Simulation summary

According to PET-OMat-S (machine-learned potential), Fe₂PtNi₅ in Pmm2 (+2% uniaxial strain along [001]) has an energy relative to the unstrained cell of 2.232 meV/atom and a uniaxial stress, positive in tension of 3.119 GPa.